## cleavage of Pt(CH₃)₂(CO)₂* into Pt(CH₃)₂(CO)* and CO* on PtSi(011) terminated by Si (axis convention b < a < c)
optB88-vdW//rev-vdW-DF2 results
remark: this method puts whole depositions too far uphill
ΔE of reaction with adsorbates at infinite separation: 0.14 eV

## 1.5×10²¹ cm⁻³ Sb-doped Si₃Ge (P-4m2 host, Si-site dopant fraction 4.17%), ordered alloy, periodic array of neutral dopants, site beside 2 Si and 2 Ge, at the undoped r2SCAN lattice, site symmetry mm2, no spin-orbit coupling
TASK on r2SCAN geometries results
remark: the same calculation in HSE06 missed its lab check; another form is close in energy, and other methods may prefer it
rigid-band electron optical effective mass of the undoped host at equal carrier density: 0.453 mₑ
unscreened plasma frequency ħω_p (rigid-band model of the undoped host, same electron density): 2.14 eV